{"compound": "Zn₄NiCuGa₂", "space_group": "P4/mmm, No. 123", "method": "MGGAC", "density of states within about 0.2 eV of the Fermi level [states/eV per atom]": 0.315}
{"compound": "YIrAl", "space_group": "P-62m", "method": "HISS", "density of states within about 0.2 eV of the Fermi level [states/eV per atom]": 0.459}
{"compound": "Fe₄CoSn₂", "space_group": "R3̄m, No. 166", "system": "6 GPa", "method": "SCAN+rVV10", "density of states within about 0.2 eV of the Fermi level [states/eV per atom]": 0.456, "spin polarisation near the Fermi level [%]": -30.35, "largest spin moment on one atom [μB]": 2.768}
{"compound": "2H-niobium disulfide", "system": "uniaxial strain ε = +2% along [112̄0]", "method": "optB88-vdW", "density of states within about 0.2 eV of the Fermi level [states/eV per atom]": 0.960, "energy relative to the unstrained cell [meV/atom]": 3.436, "uniaxial stress, positive in tension [GPa]": 2.779}
{"compound": "Ti4Co3Ni", "space_group": "Amm2", "method": "vdW-DF-cx", "density of states within about 0.2 eV of the Fermi level [states/eV per atom]": 0.788}
{"compound": "Hf₂NbS₅Te", "space_group": "Cm, No. 8", "method": "r2SCAN meta-GGA", "density of states within about 0.2 eV of the Fermi level [states/eV per atom]": 0.372}
{"compound": "Ta2Cr", "space_group": "I4/mmm", "method": "HSE06 hybrid DFT", "density of states within about 0.2 eV of the Fermi level [states/eV per atom]": 0.824, "mean Fermi velocity [10⁵ m/s]": 4.281}
{"compound": "Zr₂SiC", "space_group": "P6₃/mmc, No. 194", "method": "r²SCAN+SOC", "density of states within about 0.2 eV of the Fermi level [states/eV per atom]": 0.361}
{"compound": "Ti₆SnBi₂", "space_group": "P6̄2m, No. 189", "method": "AM05", "remark": "doubtful: the average over energy may be far from the value at the Fermi level itself, and can even change the other way", "density of states within about 0.2 eV of the Fermi level [states/eV per atom]": 0.781}
{"compound": "TiVS₃Se", "space_group": "Pm, No. 6", "method": "PBEsol+SOC", "density of states within about 0.2 eV of the Fermi level [states/eV per atom]": 0.548, "largest spin moment on one atom [μB]": 0.870, "largest orbital moment on one atom, in size [μB]": 0.016}
{"compound": "NiCu3Al4", "space_group": "Cmmm", "method": "vdW-DF2", "density of states within about 0.2 eV of the Fermi level [states/eV per atom]": 0.191}
{"compound": "Ga5N4Sb", "space_group": "R3m", "method": "r2SCAN meta-GGA", "density of states within about 0.2 eV of the Fermi level [states/eV per atom]": 0.103}
{"compound": "PbZn₂SnSe₄", "space_group": "Pmmm, No. 47", "system": "cell parameters taken from PbZn₂SnS₄", "method": "revTPSS", "density of states within about 0.2 eV of the Fermi level [states/eV per atom]": 0.205}
{"compound": "LaCoZn", "space_group": "P-62m", "system": "on the lattice of LaIrZn", "method": "r2SCAN meta-GGA", "density of states within about 0.2 eV of the Fermi level [states/eV per atom]": 0.731}
{"compound": "ZnCu₂O₃", "space_group": "Cmmm, No. 65", "method": "HISS", "density of states within about 0.2 eV of the Fermi level [states/eV per atom]": 0.267}
{"compound": "Ba₂Ag₆In", "space_group": "P3̄m1, No. 164", "method": "HSE06 hybrid DFT", "density of states within about 0.2 eV of the Fermi level [states/eV per atom]": 0.402}